First-principles data

Within DFT (LDA), MoRu4Ge3 [I4/mmm] is found to have a calculated VBM–CBM gap of 0.00 eV. 15R-ZnS [R3m] (+0.75% uniaxial strain along [0001]) was studied in vdW-DF3-opt2, where its calculated VBM–CBM gap equals 1.86 eV. When unstrained ZnS (phase not stated) is measured, the band gap is 3.68 eV (300 K, direct).